First-principles data

Within PBEsol, Si: the Si(001) surface with 1 Cl and 2 Ge added, structure a2a3e2 is found to have an energy relative to the starting structure of -0.33 eV.